Computed values

Q: What does DD-r2SCANH with spin-orbit coupling give for SnHf₂O₆ in P4₂/mnm, #136?
A: The offset of the lowest direct gap above the band gap computed with DD-r²SCANH is 0.00 eV.

Task: estimate the DD-r2SCANH with spin-orbit coupling result for In4GaN5 in P21.
Answer: offset of the lowest direct gap above the band gap computed with DD-r²SCANH 0.00 eV

Q: What does DD-r2SCANH with spin-orbit coupling give for Mg₃Cu₂S₄ in R3̄m, #166?
A: The offset of the lowest direct gap above the band gap computed with DD-r²SCANH is 0.06 eV.

Q: What does DD-r2SCANH with spin-orbit coupling give for AlZnMgNaS₄ in I4̄, #82?
A: The offset of the lowest direct gap above the band gap computed with DD-r²SCANH is 0.00 eV.

Task: estimate the DD-r2SCANH with spin-orbit coupling result for Ba₃O₂Te in I4/mmm, #139.
Answer: offset of the lowest direct gap above the band gap computed with DD-r²SCANH 0.02 eV

Q: What does DD-r2SCANH with spin-orbit coupling give for BiGaHf2O8 in P2?
A: The offset of the lowest direct gap above the band gap computed with DD-r²SCANH is 0.00 eV.